| compound | space group | case | theory | remark | result |
|---|---|---|---|---|---|
| orthorhombic Ag1 Pd14 Pt1 | Amm2 | - | r2SCAN + spin-orbit coupling | - | MAE/V 0.98 MJ/m³; magnetic anisotropy energy (MAE) 0.099 meV per magnetic atom; anisotropy field 9.0 T; magnetic hardness parameter κ 4.05; upper limit of the energy product 15 kJ/m³ |
| orthorhombic Ag1 Au2 Hf1 | Pmmn | - | DFT-r2SCAN | - | principal component of the electric field gradient at the gold site 7.64 ×10²¹ V/m²; EFG asymmetry (Au) 0.16; Au NQCC (absolute value) 101 MHz; highest Au NQR frequency 50.7 MHz |
| tetragonal Au1 La1 Sb2 | P4/nmm | CB electrons | HSE06 + spin-orbit coupling | - | S (900 K, doping 1e+18 cm⁻³) -25 uV/K; S (900 K, doping 1e+19 cm⁻³) -25 uV/K; S (900 K, doping 1e+20 cm⁻³) -24 uV/K |
| orthorhombic Ga1 Mg1 O4 Sc1 | Imma | vanadium at the magnesium position | r2SCAN with HSE06 band edges | - | ZPL position for electron capture by a center of charge +2 2.58 eV; relaxation energy E_rel (electron capture, initial charge +2) 0.90 eV; mean phonon energy ħω for electron capture at q = +2 78 meV; lower bound on the Huang–Rhys factor S for electron capture in charge state +2 11.6; classical NMP barrier (e⁻ capture, initial charge state +2) 0.78 eV; photoluminescence peak energy for radiative recombination of a conduction-band electron with the defect in charge state +2 1.68 eV |
| tetragonal Hg4 S2 Se1 Te1 | I-42m | - | r2SCAN+rVV10 | - | principal component of the electric field gradient at the mercury site 2.32 ×10²¹ V/m²; EFG asymmetry (Hg) 0.94; Hg NQCC (absolute value) 21.7 MHz; highest Hg NQR frequency 12.4 MHz |
| cubic TiW(100) [bcc (100)] grown on trigonal SiO2(01-11) | - | - | r2SCAN+rVV10 | this method failed a lab check: work of separation | work of separation per unit area 2.01 J/m2 |
| monoclinic H2 O13 Ti6 | C2/m | - | DFT-r2SCAN | - | √⟨u²⟩ per Cartesian component for Ti at 0 K 0.039 Å; √⟨u²⟩ per Cartesian component for O at 0 K 0.058 Å; √⟨u²⟩ per Cartesian component for H at 0 K 0.145 Å |
| orthorhombic Ni1 Zn5 Zr6 | Immm | - | r2SCAN + spin-orbit coupling | - | Ni orbital magnetic moment (spin quantization axis along a) 0.063 μB |
| tetragonal Al3 Co1 Ir2 | P4/mmm | - | r2SCAN + spin-orbit coupling | - | Ir orbital magnetic moment (spin quantization axis along c) 0.006 μB; Co orbital magnetic moment (spin quantization axis along a) 0.022 μB; Ir orbital magnetic moment (spin quantization axis along a) 0.010 μB |
| monoclinic Pd5 Pt2 | C2/m | - | DFT-r2SCAN | - | principal component of the electric field gradient at the platinum site -0.57 ×10²¹ V/m²; EFG asymmetry (Pt) 0.03 |
| monoclinic K3 La2 Np1 S6 | C2/m | - | r2SCAN+rVV10 | - | principal component of the electric field gradient at the lanthanum site 6.17 ×10²¹ V/m²; EFG asymmetry (La) 0.00; La NQCC (absolute value) 30.7 MHz; highest La NQR frequency 6.59 MHz |
| trigonal Ir1 La1 Ni1 O6 | P312 | 2p core orbital of nickel, reference: NiAl, in space group 221 | DFT-r2SCAN | - | core-level-to-VBM binding energy difference 853.51 eV; XPS binding energy shift 0.71 eV; final-state contribution to the CLS -0.01 eV |